Computed values

formula  symmetry  functional  result
IrZn2Zr  Pmmn  r²SCAN  unscreened plasma energy of free electrons 4.23 eV; least unscreened plasma energy over polarisations 3.89 eV; lowest plasmon 15.73 eV; sunlight absorbed by an opaque piece 48 %; daylight through a 10 nm film 17 %; width of hyperbolic range 0.00 eV
K2O12PaTe3  R-3m  r²SCAN  plasma frequency 1.99 eV; rms Fermi velocity 5.40 ×10⁵ m/s; resistivity times mean free path 66.9 ×10⁻¹⁶ Ω m²; lowest plasma frequency 0.33 eV; highest plasma frequency 2.43 eV; resistivity times mean free path along best axis 45.0 ×10⁻¹⁶ Ω m²
Ba3Dy4O9  R32  r2SCAN shifted to the HSE06 gap  refractive index at 589 nm (across c) 1.96; refractive index at 589 nm (along c) 1.99
B5H2InO10  C2  HSE  calculated band gap 6.65 eV
BiHf5  Cmmm  r²SCAN  volume 22.5 Å³/atom
CsCeF5  Immm  r²SCAN  formation energy -3.70 eV/atom
Co5Ga7Sc  Imm2  r²SCAN  mean Bader basin volume (Sc) 11.2 Å³; mean Bader basin volume (Co) 12.7 Å³; mean Bader basin volume (Ga) 14.5 Å³
BaSr2Ca2  P4/mbm  r²SCAN  plasma frequency 1.46 eV; rms Fermi velocity 2.18 ×10⁵ m/s; resistivity times mean free path 55.5 ×10⁻¹⁶ Ω m²; lowest plasma frequency 1.19 eV; highest plasma frequency 1.58 eV; resistivity times mean free path along best axis 49.2 ×10⁻¹⁶ Ω m²
ZrTiCo  Imma  r²SCAN  Curie Weiss temperature -23 K
CaNiSb  I41md  r²SCAN  colour CIELAB (L*) 74; colour CIELAB (a*) 2; colour CIELAB (b*) 14; colour CIELAB (C*) 14
Ge3IrLa3  C2/m  r²SCAN  mean Bader basin volume (La) 24.1 Å³; mean Bader basin volume (Ir) 25.6 Å³; mean Bader basin volume (Ge) 25.1 Å³
Al3CoRu2  P4/mmm  r²SCAN  mean Bader basin volume (Co) 17.5 Å³; mean Bader basin volume (Ru) 21.7 Å³; mean Bader basin volume (Al) 5.1 Å³